{"compound": "ZrVAg", "space_group": "P4/nmm", "system": "at 7.5 GPa", "method": "SCAN", "electronic density of states near the Fermi level (within about 0.2 eV) [states/eV per atom]": 0.751}
{"compound": "Ge3Si", "space_group": "P-4m2, tetragonal", "system": "at 2 GPa", "method": "PBEsol", "ΔV/V0 [%]": -2.456}